First-principles data

With HSE06-D3(BJ)//r2SCAN+rVV10, we obtain for the etch reaction SnF4(s) + 2 HI(g) → SnF2I2(g) + 2 HF(g) of SnF₄(s) [I4/mmm] (remark: only r2SCAN+rVV10 has a lab check's verdict) an energy of the overall reaction per atom removed of 0.11 eV.